Calculated properties

| Compound | Space group | Case | Functional | Calculated band gap [eV] |
|---|---|---|---|---|
| monoclinic Bi₂Sb₃GaTe₉ | Cm, #8 | two-dimensional (2D) nanosheet, 2 layers | HSE06+D3(BJ) | 0.54 |
| GaAl5 | P-3m1 | - | r2SCAN+D3(BJ) | 0.00 |